Calculated properties

HSE06 hybrid DFT gives the (As_Si + N_O) complex in α-quartz SiO2 (charge +1, spin 1/2, about C1 symmetry, nucleus: N with 1 As at 1.76 Å and 1 Si at 1.76 Å, part of the defect and with the most spin) a p contribution to the site's PAW-sphere spin magnetisation of 0.561 electrons.
HSE06 hybrid DFT gives V_O in monoclinic HfO2 (charge +1, spin 1/2, on the O site with 3 Hf at a mean 2.08 Å, about C1 symmetry, nucleus: O with 4 Hf at 2.11 to 2.29 Å, 6.03 Å from the atom with the most spin) a p contribution to the site's PAW-sphere spin magnetisation of 0.007 electrons.
HSE06 hybrid DFT gives As_N in β-Si3N4 (space group No. 176) (charge +1, spin 1/2, on the N site with 3 Si at a mean 1.73 Å, about C3h symmetry, nucleus: N with 3 Si at 1.77 Å, 2.79 Å from the atom with the most spin, mean of 2 alike) (remark: this charge is never the stable one) a p contribution to the site's PAW-sphere spin magnetisation of 0.076 electrons.
HSE06 hybrid DFT gives the (N_O + N_O) complex in alpha-Al2O3 (space group No. 167) (charge -1, spin 1/2, about C1 symmetry, nucleus: O with 4 Al at 1.86 to 1.99 Å, 2.74 Å from the atom with the most spin) a p contribution to the site's PAW-sphere spin magnetisation of 0.018 electrons.